DFT results

We ran DFT (PBEsol) on a (10-11)-oriented Ta6Al7 surface [R-3m, rhombohedral] (13.1 Å film) and found that its work function is 4.1 eV.

We ran hybrid DFT (HSE06) on the (110) surface of La2ZnIn [P4/mmm] (13.3 Å film) and found that its electronic density of states near the Fermi level (within about 0.2 eV) is 0.781 states/eV per atom.

We ran WC on NbW3Ni4Ge4 [Pm, monoclinic] (remark: doubtful: it includes the strain energy of another functional's geometry) and found that its ΔEf is -0.2 eV/atom.

When U2CoPtSn [Pmc21] is calculated with rVV10 (remark: doubtful), the atomic volume is 21 Å^3/atom.